DFT results

Formula & Symmetry & Method & Remark & Formation energy [eV/atom] \\
\hline
tetragonal Li8In & No. 139 & LDA & doubtful: it includes the strain energy of another functional's geometry & -0.13 \\
ReMo3O12 & Im-3m & HSE06 & doubtful: it includes the strain energy of another functional's geometry & -1.70 \\
tetragonal Ag2CuAlTe4 & No. 82 & r2SCAN & - & -0.21 \\
monoclinic SbOCl3 & No. 12 & rev-vdW-DF2 & - & -0.91 \\
tetragonal Fe2Co5Zn & No. 139 & MACE-MPA-0 (machine-learned potential) & - & 0.00 \\
orthorhombic La2AsSe & No. 69 & BEEF-vdW & - & -1.83 \\
monoclinic Mg2Zr3O8 & No. 12 & r2SCAN & - & -3.38 \\
monoclinic V2AlO6 & No. 12 & optPBE-vdW & doubtful: it includes the strain energy of another functional's geometry & -2.68 \\